HSE06 ΔSCF on r²SCAN+rVV10 geometries predicts that a C atom (bonded to 3 H and C) of intact adsorbed BuNH2 on amorphous SiO$_{2}$ surface with F at an areal density of 4.1 atoms/nm² (at a coverage of 0.69/nm²) (remark: not checked against measurements; one small patch, and a learned potential made the glass; the surface is metastable, as it has a lower form) has a core-level C 1s binding-energy shift (relative to C bonded to 3 H and C in gaseous BuNH2) of 0.23 eV. r²SCAN ΔSCF on r²SCAN+rVV10 geometries gives a C atom (in C8H20N2OTa; bonded to N and 3 C) of the adsorbed product of the step O-Ta(NtBu)(NEt2)2* + H2O → O-Ta(NtBu)(NEt2)(OH)* + HNEt2 (earlier: Ta(NtBu)(NEt2)3 binds at O-H and loses NEt2 as HNEt2) on hydroxylated monoclinic HfO$_{2}$($\bar{1}$11) surface (2.3 terminal OH/nm², 2.3 bridging OH/nm²) (at a coverage of 0.76/nm²) (remark: not checked against measurements; the product may have lower forms) a core-level C 1s binding-energy shift (relative to C bonded to N and 3 C in gaseous Ta(NtBu)(NEt2)3) of -0.17 eV, an initial-state part of the C 1s shift (relative to C bonded to N and 3 C in gaseous Ta(NtBu)(NEt2)3) of 0.78 eV and a final-state (screening) part of the C 1s shift (relative to C bonded to N and 3 C in gaseous Ta(NtBu)(NEt2)3) of -0.95 eV.